Calculated properties

| Crystal | System | Theory | Remark | out-of-plane electronic sheet polarizability divided by ε_0 (slope of the potential step as a function of field) [Å] |
|---|---|---|---|---|
| AbA BcB CaC AbA homostructure of 4 WSe2 monolayers | sites lettered from the bottom, anions in capitals, in an applied vertical field D/ε0, positive upward, atoms held fixed | r2SCAN+rVV10 | not checked against measurements | 22.26 |